Formula	System	Theory	Remark	Result
elementary step SiH$_{2}$N(C(CH$_{3}$)(NCH$_{3}$))(CH$_{3}$)* → SiHN(C(CH$_{3}$)(NCH$_{3}$))(CH$_{3}$)* + H* on the (10$\bar{1}$5) surface of ruthenium	-	harmonic transition-state theory on optB88-vdW//rev-vdW-DF2	the same calculation in rev-vdW-DF2 missed its lab check on barriers	log10 k$_{f}$(200 °C) in s⁻¹ 12.9; log10 k$_{f}$(300 °C) in s⁻¹ 13.1; log10 k$_{f}$(400 °C) in s⁻¹ 13.1; base-10 logarithm of the per-site reverse rate constant in s⁻¹ at 300 °C and unit coverages 7.8
the reaction CHCHO* → HCO* + CH* on Mo(110)	-	harmonic transition-state theory on r²SCAN+rVV10//rev-vdW-DF2	the same calculation in rev-vdW-DF2 missed its lab check on barriers	log10 k$_{f}$(200 °C) in s⁻¹ 6.8; log10 k$_{f}$(300 °C) in s⁻¹ 7.9; log10 k$_{f}$(400 °C) in s⁻¹ 8.7; base-10 logarithm of the per-site reverse rate constant in s⁻¹ at 300 °C and unit coverages 0.9
the reaction CHNH* → CH* + NH* on Ni/Si-terminated NiSi(010) (axes b < a < c)	-	harmonic transition-state theory on rev-vdW-DF2	this method missed its lab check on barriers	log10 k$_{f}$(200 °C) in s⁻¹ -0.4; log10 k$_{f}$(300 °C) in s⁻¹ 1.9; log10 k$_{f}$(400 °C) in s⁻¹ 3.6; base-10 logarithm of the per-site reverse rate constant in s⁻¹ at 300 °C and unit coverages -4.1
reaction Co(Cp)* → Co(cyclo[CCHCHCHCH])* + H* on Co/Si-terminated CoSi(100) precovered with 13.7 Si per nm²	1.17 nm² of surface per periodic cell	harmonic transition-state theory on rev-vdW-DF2	this method missed its lab check on clean surfaces' barriers; the surface itself rearranges; the layer rearranges into a higher form than its reference, and a lower one may exist	log10 k$_{f}$(200 °C) in s⁻¹ -5.4; log10 k$_{f}$(300 °C) in s⁻¹ -2.3; log10 k$_{f}$(400 °C) in s⁻¹ -0.1
CHC* → CH* + C* on Rh(211)	-	harmonic transition-state theory on RPBE//rev-vdW-DF2	-	log10 k$_{f}$(200 °C) in s⁻¹ -2.1; log10 k$_{f}$(300 °C) in s⁻¹ 0.6; log10 k$_{f}$(400 °C) in s⁻¹ 2.5; base-10 logarithm of the per-site reverse rate constant in s⁻¹ at 300 °C and unit coverages 0.8
the reaction Mo(NH)I3* → Mo(NH)I2* + I* on Mo/N-terminated β-Mo2N(001)	-	harmonic transition-state theory on optB88-vdW//rev-vdW-DF2	the same calculation in rev-vdW-DF2 missed its lab check on barriers; the program warned about an electronic state	log10 k$_{f}$(200 °C) in s⁻¹ 12.3; log10 k$_{f}$(300 °C) in s⁻¹ 12.3; log10 k$_{f}$(400 °C) in s⁻¹ 12.3; base-10 logarithm of the per-site reverse rate constant in s⁻¹ at 300 °C and unit coverages 6.5
dissociation of adsorbed SiF$_{2}$CH$_{3}$ into SiFCH$_{3}$* and F* on Si-terminated CoSi$_{2}$(111)	-	harmonic transition-state theory on RPBE//rev-vdW-DF2	-	log10 k$_{f}$(200 °C) in s⁻¹ 7.1; log10 k$_{f}$(300 °C) in s⁻¹ 8.0; log10 k$_{f}$(400 °C) in s⁻¹ 8.6; base-10 logarithm of the per-site reverse rate constant in s⁻¹ at 300 °C and unit coverages 10.6
decomposition CH$_{3}$O* → HCHO* + H* over Al-terminated γ-TiAl(110)	-	harmonic transition-state theory on rev-vdW-DF2	this method missed its lab check on barriers	log10 k$_{f}$(200 °C) in s⁻¹ -1.5; log10 k$_{f}$(300 °C) in s⁻¹ 0.8; log10 k$_{f}$(400 °C) in s⁻¹ 2.5; base-10 logarithm of the per-site reverse rate constant in s⁻¹ at 300 °C and unit coverages -0.3
reaction Ni(Me-amd)2* → Ni(CH3NC(CH2)NCH3)(Me-amd)* + H* on Si-terminated NiSi2(111)	Me-amd: N,N'-dimethylacetamidinate	harmonic transition-state theory on r²SCAN+rVV10//rev-vdW-DF2	the same calculation in rev-vdW-DF2 missed its lab check on barriers	log10 k$_{f}$(200 °C) in s⁻¹ 3.5; log10 k$_{f}$(300 °C) in s⁻¹ 5.0; log10 k$_{f}$(400 °C) in s⁻¹ 6.0; base-10 logarithm of the per-site reverse rate constant in s⁻¹ at 300 °C and unit coverages 4.9; log₁₀ of the surface reaction probability per collision from the gas phase at 300 °C 0.0
reaction Ni(Me-amd)* → Ni* + Me-amd* on Al/Ni-terminated NiAl(110) precovered with 12.8 Al per nm²	0.94 nm² cell, Me-amd: N,N'-dimethylacetamidinate	harmonic transition-state theory on RPBE//rev-vdW-DF2	the surface itself rearranges	log10 k$_{f}$(200 °C) in s⁻¹ 9.7; log10 k$_{f}$(300 °C) in s⁻¹ 10.1; log10 k$_{f}$(400 °C) in s⁻¹ 10.4; base-10 logarithm of the per-site reverse rate constant in s⁻¹ at 300 °C and unit coverages 13.1
surface reaction Al(acac)(CH$_{3}$)(ads) → Al(CH$_{3}$)(ads) + acac(ads) on IrAl(110) with Al/Ir termination	acac: acetylacetonate	harmonic transition-state theory on rev-vdW-DF2	this method missed its lab check on barriers; the saddle has no imaginary mode on a rigid slab; the surface itself rearranges; DFT didn't follow the whole path	log10 k$_{f}$(200 °C) in s⁻¹ -0.7; log10 k$_{f}$(300 °C) in s⁻¹ 1.8; log10 k$_{f}$(400 °C) in s⁻¹ 3.5; base-10 logarithm of the per-site reverse rate constant in s⁻¹ at 300 °C and unit coverages 7.2
cleavage of hydrogen from surface-bound C$_{2}$H$_{5}$, with CH$_{3}$CH and H both staying adsorbed, on C54-TiSi$_{2}$(111) terminated by silicon	-	harmonic transition-state theory on rev-vdW-DF2	this method missed its lab check on barriers	log10 k$_{f}$(200 °C) in s⁻¹ 4.7; log10 k$_{f}$(300 °C) in s⁻¹ 6.1; log10 k$_{f}$(400 °C) in s⁻¹ 7.1; base-10 logarithm of the per-site reverse rate constant in s⁻¹ at 300 °C and unit coverages 8.9
dissociation of adsorbed CHNH into HCN* and H* on Si-terminated TaSi$_{2}$(10$\bar{1}$2)	-	harmonic transition-state theory on RPBE//rev-vdW-DF2	the surface itself rearranges	log10 k$_{f}$(200 °C) in s⁻¹ 3.1; log10 k$_{f}$(300 °C) in s⁻¹ 4.9; log10 k$_{f}$(400 °C) in s⁻¹ 6.2; base-10 logarithm of the per-site reverse rate constant in s⁻¹ at 300 °C and unit coverages 4.0
release of N,N'-dimethylacetamidinate from adsorbed Al(Me-amd)(C$_{2}$H$_{5}$) as Me-amd*, leaving Al(C$_{2}$H$_{5}$)*, on Al/Rh-terminated RhAl(110)	Me-amd: N,N'-dimethylacetamidinate	harmonic transition-state theory on r²SCAN+rVV10//rev-vdW-DF2	the same calculation in rev-vdW-DF2 missed its lab check on barriers	log10 k$_{f}$(200 °C) in s⁻¹ 9.0; log10 k$_{f}$(300 °C) in s⁻¹ 9.6; log10 k$_{f}$(400 °C) in s⁻¹ 10.0; base-10 logarithm of the per-site reverse rate constant in s⁻¹ at 300 °C and unit coverages 10.4
conversion of H$_{2}$O* + O* into 2 OH* on the W(110) slab	-	harmonic transition-state theory on RPBE//rev-vdW-DF2	a lower minimum lies just before the saddle	log10 of the forward rate constant in site⁻¹ s⁻¹ at 200 °C and unit coverages 6.9; log10 of the forward rate constant in site⁻¹ s⁻¹ at 300 °C and unit coverages 7.8; log10 of the forward rate constant in site⁻¹ s⁻¹ at 400 °C and unit coverages 8.4
CH$_{2}$CH(ads) → C$_{2}$H$_{2}$(ads) + H(ads) on the Ni(111) surface	-	harmonic transition-state theory on r²SCAN+rVV10//rev-vdW-DF2	the same calculation in rev-vdW-DF2 missed its lab check on barriers	log10 k$_{f}$(200 °C) in s⁻¹ 10.8; log10 k$_{f}$(300 °C) in s⁻¹ 11.2; log10 k$_{f}$(400 °C) in s⁻¹ 11.4; base-10 logarithm of the per-site reverse rate constant in s⁻¹ at 300 °C and unit coverages 4.8
reaction (EtCp)* → cyclo[C(CHCH3)CHCHCHCH]* + H* on Ni-terminated δ-Ni2Si(100) (axes b < a < c)	-	harmonic transition-state theory on optB88-vdW//rev-vdW-DF2	the same calculation in rev-vdW-DF2 missed its lab check on barriers	log10 k$_{f}$(200 °C) in s⁻¹ 7.2; log10 k$_{f}$(300 °C) in s⁻¹ 8.1; log10 k$_{f}$(400 °C) in s⁻¹ 8.9; base-10 logarithm of the per-site reverse rate constant in s⁻¹ at 300 °C and unit coverages 7.3
the reaction CHOH* → HCO* + H* on Si-terminated Mo3Si(110)	-	harmonic transition-state theory on optB88-vdW//rev-vdW-DF2	the same calculation in rev-vdW-DF2 missed its lab check on barriers	log10 k$_{f}$(200 °C) in s⁻¹ 7.8; log10 k$_{f}$(300 °C) in s⁻¹ 8.7; log10 k$_{f}$(400 °C) in s⁻¹ 9.4; base-10 logarithm of the per-site reverse rate constant in s⁻¹ at 300 °C and unit coverages 7.3
scission of chemisorbed SiCl$_{3}$N(CH$_{3}$)$_{2}$ into adsorbed N(CH$_{3}$)$_{2}$ and adsorbed SiCl$_{3}$ on CsCl-type RuSi(110) with Ru/Si termination	-	harmonic transition-state theory on RPBE//rev-vdW-DF2	only an estimate, as no saddle converged; the reactant is unbound in this method, so this means little	log10 k$_{f}$(200 °C) in s⁻¹ -6.1; log10 k$_{f}$(300 °C) in s⁻¹ -3.0; log10 k$_{f}$(400 °C) in s⁻¹ -0.9
the reaction AlH2(N(CH3)3)* → AlH2* + N(CH3)3* on Al-terminated Al3Ta(110)	-	harmonic transition-state theory on rev-vdW-DF2	this method missed its lab check on barriers	log10 k$_{f}$(200 °C) in s⁻¹ 6.5; log10 k$_{f}$(300 °C) in s⁻¹ 7.7; log10 k$_{f}$(400 °C) in s⁻¹ 8.6; base-10 logarithm of the per-site reverse rate constant in s⁻¹ at 300 °C and unit coverages 8.1
chlorine transfer from adsorbed SiClOH to the Si-terminated (10$\bar{1}$1) surface of hexagonal MoSi$_{2}$ to form adsorbed SiOH	-	harmonic transition-state theory on optB88-vdW//rev-vdW-DF2	the same calculation in rev-vdW-DF2 missed its lab check on barriers	log10 k$_{f}$(200 °C) in s⁻¹ 9.6; log10 k$_{f}$(300 °C) in s⁻¹ 10.4; log10 k$_{f}$(400 °C) in s⁻¹ 10.9; base-10 logarithm of the per-site reverse rate constant in s⁻¹ at 300 °C and unit coverages 7.2
the reaction CH3CH(CH3)OH* → CH3CH(CH2)OH* + H* on Ir(111) precovered with 11.6 F per nm²	1.03 nm² cell	harmonic transition-state theory on RPBE//rev-vdW-DF2	may be too fast, as any rise to the separated fragments isn't counted	log10 k$_{f}$(200 °C) in s⁻¹ 6.4; log10 k$_{f}$(300 °C) in s⁻¹ 7.5; log10 k$_{f}$(400 °C) in s⁻¹ 8.2
the reaction W((CH3)3CN)2(N(CH3)2)2* → W((CH3)3CN)(N(CH3)2)2* + (CH3)3CN* on Si-terminated tetragonal WSi2(112)	-	harmonic transition-state theory on r²SCAN+rVV10//rev-vdW-DF2	the same calculation in rev-vdW-DF2 missed its lab check on barriers	log10 k$_{f}$(200 °C) in s⁻¹ -5.8; log10 k$_{f}$(300 °C) in s⁻¹ -2.7; log10 k$_{f}$(400 °C) in s⁻¹ -0.6; base-10 logarithm of the per-site reverse rate constant in s⁻¹ at 300 °C and unit coverages -17.3; log₁₀ of the surface reaction probability per collision from the gas phase at 300 °C 0.0
COH* → OH* + C* on Al-terminated Al$_{3}$Ti(110)	-	harmonic transition-state theory on optB88-vdW//rev-vdW-DF2	the same calculation in rev-vdW-DF2 missed its lab check on barriers	log10 k$_{f}$(200 °C) in s⁻¹ 9.3; log10 k$_{f}$(300 °C) in s⁻¹ 9.9; log10 k$_{f}$(400 °C) in s⁻¹ 10.3